Calculated properties

According to r2SCAN meta-GGA, LaYO4 in Cm (on the lattice of LuYO4) has a mean nearest-neighbour distance of 1.957 angstrom and a ⟨dNN⟩ (La site, 7-fold coordination) of 2.364 angstrom.
At the r2SCAN meta-GGA level, CuSiAsSe in R3m (lattice parameters set to CuSiAsS values) shows a mean nearest-neighbour distance of 2.248 angstrom and a ⟨dNN⟩ (Se site, 4-fold coordination) of 2.273 angstrom.
According to r2SCAN meta-GGA, ordered CdSiP₁.₅Sb₀.₅ in C2 (lattice parameters set to Cd₂Si₂P₃As values) has a mean nearest-neighbour distance of 2.329 angstrom and a ⟨dNN⟩ (Sb site, 4-fold coordination) of 2.606 angstrom.
According to HSE06 hybrid DFT, the silver copper titanium selenide Ag₂Cu₂TiSe₄ in I4̄2m (lattice parameters set to Ag₂Cu₂TiS₄ values) has a mean nearest-neighbour distance of 2.411 angstrom and a ⟨dNN⟩ (Se site, 5-fold coordination) of 2.447 angstrom.
At the DFT (PBEsol) level, YFe₂GeSi in I4mm (under biaxial strain of +1.5% in the (001) plane, other dimensions fixed) shows a mean nearest-neighbour distance of 2.431 angstrom, a minimum first-shell distance around Si of 2.247 angstrom and a largest Si–ligand distance in the first coordination shell of 2.247 angstrom.
At the DFT (PBEsol) level, the lead magnesium tin sulfide PbMgSnS₃ in P3m1 (lattice parameters set to PbCdSnS₃ values) shows a mean nearest-neighbour distance of 2.796 angstrom and a ⟨dNN⟩ (Mg site, 6-fold coordination) of 2.702 angstrom.
At the r2SCAN meta-GGA level, ordered In₀.₈Al₀.₂P₀.₈Sb₀.₂ in R3m (lattice parameters set to In₄AlAs₄Sb values) shows a mean nearest-neighbour distance of 2.590 angstrom and a ⟨dNN⟩ (P site, 4-fold coordination) of 2.627 angstrom.
At the r2SCAN meta-GGA level, the rubidium beryllium fluoride RbBe₂F₅ in C2 (shear strain of +4.5% between the [001] and [010] directions) shows a mean nearest-neighbour distance of 1.676 angstrom, a minimum first-shell distance around Be of 1.487 angstrom and a largest Be–ligand distance in the first coordination shell of 1.579 angstrom.
At the r2SCAN meta-GGA level, intermetallic NiIn₂ in Fm3̄m (lattice parameters set to AuIn₂ values) shows a mean nearest-neighbour distance of 2.847 angstrom and a ⟨dNN⟩ (Ni site, 8-fold coordination) of 2.847 angstrom.
At the r2SCAN meta-GGA level, ordered Mg₀.₅Cd₁.₅Pd in P6/mmm (lattice parameters set to MgPd₂Zn₃ values) shows a mean nearest-neighbour distance of 2.625 angstrom and a ⟨dNN⟩ (Cd site, 8-fold coordination) of 2.569 angstrom.
At the r2SCAN meta-GGA level, orthorhombic CrB (shear strain of +2.4% between the [100] and [010] directions) shows a mean nearest-neighbour distance of 1.954 angstrom, a minimum first-shell distance around Cr of 2.139 angstrom and a largest Cr–ligand distance in the first coordination shell of 2.258 angstrom.
At the HSE06 hybrid DFT level, the cesium gold phosphide Cs₃Au₃P₂ in R3̄m (uniaxial ε_[112̄0] = +2.25%, ε⊥ = 0) shows a mean nearest-neighbour distance of 2.874 angstrom, a minimum first-shell distance around Au of 2.386 angstrom and a largest Au–ligand distance in the first coordination shell of 2.389 angstrom.
According to r2SCAN meta-GGA, ordered Cd₀.₂₅Hg₀.₅Zn₀.₂₅Te₀.₂₅S₀.₇₅ in Amm2 (shear strain of +2.25% between the [010] and [001] directions) has a mean nearest-neighbour distance of 2.485 angstrom, a minimum first-shell distance around S of 2.329 angstrom and a largest S–ligand distance in the first coordination shell of 2.610 angstrom.
At the r2SCAN meta-GGA level, scheelite LuNbO4 in I41/a (+1% biaxial strain in the (001) plane, other dimensions held) shows a mean nearest-neighbour distance of 1.952 angstrom, a minimum first-shell distance around Lu of 2.314 angstrom and a largest Lu–ligand distance in the first coordination shell of 2.346 angstrom.
According to r2SCAN meta-GGA, Ba₂SrNSb in P4/mmm (lattice parameters set to Ba₂SrNBi values) has a mean nearest-neighbour distance of 2.928 angstrom and a ⟨dNN⟩ (Sb site, 12-fold coordination) of 3.854 angstrom.
According to r2SCAN meta-GGA, Ge₂N₂O in Cmc2₁ (under biaxial strain of +1.6% in the (001) plane, other dimensions fixed) has a mean nearest-neighbour distance of 1.789 angstrom, a minimum first-shell distance around Ge of 1.764 angstrom and a largest Ge–ligand distance in the first coordination shell of 1.842 angstrom.
At the r2SCAN meta-GGA level, Sc2S in P-3m1 (on the lattice of Sc2Se) shows a mean nearest-neighbour distance of 2.624 angstrom and a ⟨dNN⟩ (S site, 6-fold coordination) of 2.624 angstrom.
At the r2SCAN meta-GGA level, the gallium telluride Ga₂Te₃ in I4₁md (lattice parameters set to In₂Te₃ values) shows a mean nearest-neighbour distance of 2.658 angstrom and a ⟨dNN⟩ (Ga site, 4-fold coordination) of 2.715 angstrom.
According to r2SCAN meta-GGA, intermetallic ZrCu₂Ni₂Ga in Imm2 (under biaxial strain of +1% in the (001) plane, other dimensions fixed) has a mean nearest-neighbour distance of 2.531 angstrom, a minimum first-shell distance around Ga of 2.784 angstrom and a largest Ga–ligand distance in the first coordination shell of 3.015 angstrom.
According to r2SCAN+rVV10, HfMoS₃Te in P3m1 (under biaxial strain of +1.6% in the (0001) plane, other dimensions fixed) has a mean nearest-neighbour distance of 2.552 angstrom, a minimum first-shell distance around S of 2.460 angstrom and a largest S–ligand distance in the first coordination shell of 2.563 angstrom.
At the DFT (PBEsol) level, HfRuVN3 in Imm2 (on the lattice of HfTiVN3) shows a mean nearest-neighbour distance of 2.062 angstrom and a ⟨dNN⟩ (Ru site, 6-fold coordination) of 2.172 angstrom.
At the r2SCAN meta-GGA level, stannite Cu₂ZnGeSe₄ in I4̄2m (shear strain of +1.8% between the [001] and [100] directions) shows a mean nearest-neighbour distance of 2.402 angstrom, a minimum first-shell distance around Se of 2.389 angstrom and a largest Se–ligand distance in the first coordination shell of 2.481 angstrom.
At the HSE06 hybrid DFT level, the sodium manganese antimonide NaMnSb in P4/nmm (uniaxial ε_[100] = -1.5%, ε⊥ = 0) shows a mean nearest-neighbour distance of 2.919 angstrom, a minimum first-shell distance around Mn of 2.814 angstrom and a largest Mn–ligand distance in the first coordination shell of 2.830 angstrom.
At the r2SCAN meta-GGA level, intermetallic Ba₂Au in P3̄m1 (shear strain of +1.5% between the [112̄0] and [0001] directions) shows a mean nearest-neighbour distance of 3.266 angstrom, a minimum first-shell distance around Au of 3.266 angstrom and a largest Au–ligand distance in the first coordination shell of 3.273 angstrom.
According to r2SCAN meta-GGA, intermetallic Al₂Pd₃Zn in P4/mmm (lattice parameters set to Mg₂Pd₃Zn values) has a mean nearest-neighbour distance of 2.675 angstrom and a ⟨dNN⟩ (Al site, 14-fold coordination) of 2.863 angstrom.
According to r2SCAN+D3(BJ), SiSe₂F₅ in C2/m (shear strain of +0.75% between the [100] and [010] directions) has a mean nearest-neighbour distance of 1.841 angstrom, a minimum first-shell distance around Se of 2.346 angstrom and a largest Se–ligand distance in the first coordination shell of 2.705 angstrom.
According to r2SCAN meta-GGA, SnGe in Pmna (+2% uniaxial strain along [010], other dimensions held) has a mean nearest-neighbour distance of 2.592 angstrom, a minimum first-shell distance around Sn of 2.680 angstrom and a largest Sn–ligand distance in the first coordination shell of 2.853 angstrom.
According to r2SCAN meta-GGA, ordered Cd₀.₇₅Hg₀.₂₅Se in R3m (lattice parameters set to Cd₃HgS₄ values) has a mean nearest-neighbour distance of 2.548 angstrom and a ⟨dNN⟩ (Se site, 4-fold coordination) of 2.551 angstrom.
At the r2SCAN meta-GGA level, Li₃Sc₃Ag₃Al₂Ga in Imm2 (under biaxial strain of +1% in the (001) plane, other dimensions fixed) shows a mean nearest-neighbour distance of 2.788 angstrom, a minimum first-shell distance around Ga of 2.783 angstrom and a largest Ga–ligand distance in the first coordination shell of 2.836 angstrom.
According to r2SCAN meta-GGA, the platinum boride Pt₂B₃ in P6₃/mmc has a mean nearest-neighbour distance of 2.018 angstrom, an a-axis length of 3.028 angstrom and a ⟨dNN⟩ (Pt site, 7-fold coordination) of 2.372 angstrom.
At the r2SCAN meta-GGA level, ordered In₀.₂Al₀.₈P in R3m (under biaxial strain of +1% in the (0001) plane, other dimensions fixed) shows a mean nearest-neighbour distance of 2.390 angstrom, a minimum first-shell distance around In of 2.494 angstrom and a largest In–ligand distance in the first coordination shell of 2.562 angstrom.
According to DFT (PBEsol), MnFe2Si in Fm-3m (+1.5% uniaxial strain along [001], other dimensions held) has a mean nearest-neighbour distance of 2.402 angstrom, a minimum first-shell distance around Si of 2.402 angstrom and a largest Si–ligand distance in the first coordination shell of 2.402 angstrom.